First-principles data

Formula, System, Method, Remark, Result
CH adlayer on Si-terminated MnP-type RhSi(011) (b < a < c), A = 1.58 nm², r2SCAN+rVV10//rev-vdW-DF2, not checked against measurements; the surface itself rearranges, "ΔEf per adsorbate at 12.0 nm^-2 vs. CH₄(g) and H₂(g), mean 2.21 eV; ΔEf per adsorbate at 12.6 nm^-2 vs. CH₄(g) and H₂(g), mean 2.32 eV"
an adlayer of CH3C on Mo(110), 1.12 nm² cell, r2SCAN+rVV10//rev-vdW-DF2, -, "ΔEf per adsorbate at 8.9 nm^-2 vs. CH₄(g) and H₂(g), mean 1.24 eV; ΔEf per adsorbate at 9.8 nm^-2 vs. CH₄(g) and H₂(g), mean 1.42 eV; ΔEf per adsorbate at 10.7 nm^-2 vs. CH₄(g) and H₂(g), mean 1.58 eV"